DFT results

Compound  Symmetry  Functional  Density of states within about 0.2 eV of the Fermi level [states/eV per atom]
Re3 S2 Se2 Te2  P3m1  r²SCAN+D3(BJ)  0.807
MgHfNi4  F-43m  LDA  0.646